DFT results

compound	case	method	remark	result
pristine In₀.₅Ga₀.₅As (110) facet	surface In atom (bonded to 3 As, and to Cl of the adsorbate; 0.3 Å below the adsorbate-free surface's top heavy atom) beside reacted HCl (split into Cl (on In) and H (on As)), coverage 0.69 per nm²	HSE06 ΔSCF on r²SCAN+rVV10 geometries	its lab check passed, but had no case like this; the alloy is an ordered stand-in; other products may be lower	core-level In 3d5/2 binding-energy shift (relative to the substrate's own line) -0.18 eV
clean bixbyite In₂O₃(111) surface	surface In atom (bonded to 4 O, and to O of the adsorbate; 0.9 Å below the adsorbate-free surface's top heavy atom) beside adsorbed atomic O, coverage 0.56 per nm²	HSE06 ΔSCF on r²SCAN+rVV10 geometries	a bond of the surface opens	core-level In 3d5/2 binding-energy shift (relative to the substrate's own line) -0.27 eV
pristine InP (110) facet	surface In atom (bonded to 3 P, and to O of the adsorbate; 0.5 Å below the adsorbate-free surface's top heavy atom; one of 2 alike) beside intact adsorbed MoO2Cl2, coverage 0.68 per nm²	r²SCAN ΔSCF on r²SCAN+rVV10 geometries	its lab check passed, but had no case like this	core-level In 3d5/2 binding-energy shift (relative to the substrate's own line) 0.06 eV; initial-state part of the In 3d5/2 shift (relative to the substrate's own line) -0.16 eV; final-state (screening) part of the In 3d5/2 shift (relative to the substrate's own line) 0.22 eV